[r2SCAN meta-GGA] Sc5Ni2Ru in I4/mcm: real part ε_1 of the complex permittivity for 633 nm light = 2.6, ε_2 at 633 nm = 22
[r2SCAN meta-GGA] Rh2Ta9S6 in P-62m: real part ε_1 of the complex permittivity for 633 nm light = 4.6, ε_2 at 633 nm = 21
[r2SCAN meta-GGA] TaNiIr in P63/mmc: real part ε_1 of the complex permittivity for 633 nm light = 7.3, ε_2 at 633 nm = 18
[r2SCAN meta-GGA] BaGe5 in Imma: real part ε_1 of the complex permittivity for 633 nm light = 6.3, ε_2 at 633 nm = 24
[r2SCAN meta-GGA] Ca2Ir2Ga in C2/c: real part ε_1 of the complex permittivity for 633 nm light = 3.9, ε_2 at 633 nm = 15
[r2SCAN meta-GGA] PdAg in I41/amd: real part ε_1 of the complex permittivity for 633 nm light = -7.4, ε_2 at 633 nm = 21
[r2SCAN meta-GGA] YbIn3 in Pm-3m: real part ε_1 of the complex permittivity for 633 nm light = -28, ε_2 at 633 nm = 24
[r²SCAN+U] Ba2ZnFeO6 in Fm-3m: real part ε_1 of the complex permittivity for 633 nm light = 0.95, ε_2 at 633 nm = 5.8
[r2SCAN meta-GGA] PtZnGa2 in Cmcm: real part ε_1 of the complex permittivity for 633 nm light = 0.72, ε_2 at 633 nm = 20
[r2SCAN meta-GGA] MgCuAgGa in F-43m: real part ε_1 of the complex permittivity for 633 nm light = 8.7, ε_2 at 633 nm = 23
[r2SCAN meta-GGA] LaAu4Ge in Cmcm: real part ε_1 of the complex permittivity for 633 nm light = -4.8, ε_2 at 633 nm = 19
[r2SCAN meta-GGA] Ca2Mg3Pt2Ga in Cm: real part ε_1 of the complex permittivity for 633 nm light = -9.6, ε_2 at 633 nm = 11